{"compound": "TaSi2", "space_group": "Fddd", "system": "(001) surface, 6.5 Å film", "method": "DFT-PBE", "mean density of states in a window of roughly ±0.2 eV centred on E_F [states/eV per atom]": 0.946}
{"compound": "Rh(111) surface", "space_group": "Fm-3m", "system": "6.6 Å film", "method": "rev-vdW-DF2", "mean density of states in a window of roughly ±0.2 eV centred on E_F [states/eV per atom]": 1.725}